Computed values

compound, space group, theory, net magnetic moment μ [μB per atom]
Rb3HfAsS2, Cm, DFT (PBE), 0.00